HSEsol run on tetragonal Sc4RhGa3 (P4/mmm) finished: density of states within about 0.2 eV of the Fermi level = 0.342 states/eV per atom
r2SCAN run on TaMn2S6 (C2/m) finished: density of states within about 0.2 eV of the Fermi level = 0.497 states/eV per atom, spin polarisation near the Fermi level = 12.03 %, largest spin moment on one atom = 3.046 μB
PBEsol run on tetragonal Pt2Pd(110) slab (I4/mmm), 7.8 Å film finished: density of states within about 0.2 eV of the Fermi level = 1.796 states/eV per atom
AM05 run on tetragonal Ta2Nb2Ru (I4/mmm) finished: density of states within about 0.2 eV of the Fermi level = 0.615 states/eV per atom
r2SCAN+SOC run on orthorhombic YIrGe(110) slab (Pnma), 7.2 Å film finished: density of states within about 0.2 eV of the Fermi level = 0.538 states/eV per atom
HSE12s+SOC run on tetragonal BaRh2GeP (I4mm) finished: density of states within about 0.2 eV of the Fermi level = 0.315 states/eV per atom
r2SCAN+rVV10 run on tetragonal HfZr2Zn3(110) slab (P4/mmm), 11.6 Å film finished: density of states within about 0.2 eV of the Fermi level = 0.698 states/eV per atom
HSE03 run on β-wolfram(110) slab, 11.6 Å film finished: density of states within about 0.2 eV of the Fermi level = 0.712 states/eV per atom
PBEsol run on YTi2Co2 (I4/mmm), (100) surface, 8.2 Å film finished: density of states within about 0.2 eV of the Fermi level = 1.244 states/eV per atom
HSE06 run on AgZnGa, (11-20) slab, about 9 Å thick (remark: doubtful) finished: density of states within about 0.2 eV of the Fermi level = 0.259 states/eV per atom
LDA run on Cu3Si, (0001) film, about 8 Å thick finished: density of states within about 0.2 eV of the Fermi level = 0.273 states/eV per atom
LDA run on IrAl6Si2 (P-62m), (10-10) surface, 17.3 Å film finished: density of states within about 0.2 eV of the Fermi level = 0.230 states/eV per atom